DFT results

crystal & symmetry & system & theory & result \\
\hline
CdZnS2 & P-4m2 & -1% biaxial strain in the (110) plane & DFT-PBE & unit cell dimension a 4.006 angstrom; lattice parameter c 5.689 angstrom; crystallographic density D$_x$ 4.402 g cm⁻³; average distance from each atom to its closest neighbor 2.417 angstrom; shortest Zn–neighbor distance in the first coordination shell 2.375 angstrom; first-shell Zn bond distance (max.) 2.375 angstrom \\
Ba2TiTaO6 & P4/mmm & at 12 GPa & DFT-PBEsol & unit cell dimension a 3.955 angstrom; lattice parameter c 7.899 angstrom; crystallographic density D$_x$ 8.057 g cm⁻³; average distance from each atom to its closest neighbor 2.125 angstrom; mean distance d$_{avg}$ of the 6 nearest atoms from the Ti site 1.976 angstrom \\
tetragonal Sc$_3$GaN$_4$ & P4/mmm & - & DFT-PBE & unit cell dimension a 3.169 angstrom; lattice parameter c 8.911 angstrom; crystallographic density D$_x$ 4.837 g cm⁻³; average distance from each atom to its closest neighbor 2.193 angstrom \\
orthorhombic AlGa$_2$As$_3$ & Imm2 & +0.8% biaxial strain parallel to (001) & DFT-PBEsol & unit cell dimension a 4.060 angstrom; lattice parameter b 12.16 angstrom; lattice parameter c 5.637 angstrom; crystallographic density D$_x$ 4.667 g cm⁻³; average distance from each atom to its closest neighbor 2.467 angstrom; shortest Al–neighbor distance in the first coordination shell 2.465 angstrom \\
BaPbSn2O6 & P4/mmm & - & DFT-PBEsol & unit cell dimension a 4.097 angstrom \\
monoclinic Ti$_7$HfN$_8$ & P2/m & -0.5% biaxial strain parallel to (100) & DFT-PBEsol & unit cell dimension a 5.221 angstrom; lattice parameter b 2.989 angstrom; lattice parameter c 9.909 angstrom; crystallographic density D$_x$ 6.821 g cm⁻³; average distance from each atom to its closest neighbor 2.099 angstrom; shortest Ti–neighbor distance in the first coordination shell 2.084 angstrom \\
monoclinic RuHfSr$_2$O$_6$ & C2/m & -1% biaxial strain parallel to (001) & DFT-PBE & unit cell dimension a 9.767 angstrom; lattice parameter b 5.641 angstrom; lattice parameter c 5.756 angstrom; crystallographic density D$_x$ 7.036 g cm⁻³; average distance from each atom to its closest neighbor 2.119 angstrom; shortest Sr–neighbor distance in the first coordination shell 2.578 angstrom \\
tetragonal La$_2$CH$_2$ & I-4m2 & 6 GPa & DFT-r2SCAN & unit cell dimension a 3.940 angstrom; lattice parameter c 14.27 angstrom; crystallographic density D$_x$ 4.376 g cm⁻³; average distance from each atom to its closest neighbor 2.308 angstrom; shortest H–neighbor distance in the first coordination shell 2.278 angstrom; first-shell H bond distance (max.) 2.354 angstrom \\